Computed values

Within B3LYP, rhombohedral LiAgTa2O6 (R3) is found to have a mixing energy relative to LiTaO3 and AgTaO3 in the R3c structure of 26.04 meV atom⁻¹.